crystal & space group & theory & result \\
\hline
LaPt3Al2 & P6/mmm, #191 & DFT (r2SCAN) & closest Pt–Al contact distance 2.56 Å; closest La–Al contact distance 3.26 Å \\
CuAu3Ga2 & Pmmn, #59 & DFT (r2SCAN) & closest Au–Ga contact distance 2.56 Å; closest Cu–Au contact distance 2.65 Å \\
MnCu4 & I4/m, #87 & DFT (r2SCAN) & minimum Cu–Cu interatomic distance 2.55 Å; closest Mn–Cu contact distance 2.57 Å \\
NaLiMnCl6 & P312, #149 & r2SCAN+U & closest Mn–Cl contact distance 2.30 Å; closest Li–Cl contact distance 2.50 Å; closest Na–Cl contact distance 2.83 Å \\
Y3GaN & Pm-3m, #221 & DFT (r2SCAN) & closest Y–N contact distance 2.37 Å; closest Y–Ga contact distance 3.35 Å \\
BaAsN & P-6m2, #187 & r2SCAN+rVV10 & minimum N–N interatomic distance 1.14 Å; minimum As–As interatomic distance 2.49 Å; closest Ba–N contact distance 2.70 Å \\
Mg2Rh2P & P4/mbm, #127 & DFT (r2SCAN) & closest Rh–P contact distance 2.28 Å; closest Mg–Rh contact distance 2.64 Å \\
Sc6FeSb2 & P-62m & DFT (r2SCAN) & closest Sc–Fe contact distance 2.68 Å; closest Sc–Sb contact distance 2.99 Å \\